Calculated properties

| formula | symmetry | case | functional | remark | surface energy [J/m2] |
|---|---|---|---|---|---|
| SrNi2In2(110) surface | #12 | 11.4-Å-thick slab | WC | doubtful: it includes the strain energy of another functional's geometry | 1.21 |
| TaIrSi(001) surface | #62 | 10.9-Å-thick slab | PBEsol | - | 3.18 |
| BaPdSn(110) surface | #198 | 10.0-Å-thick slab | PBEsol | - | 0.73 |
| TiTaCN(11-20) surface | #160 | 9.2-Å-thick slab | r2SCAN | - | 3.07 |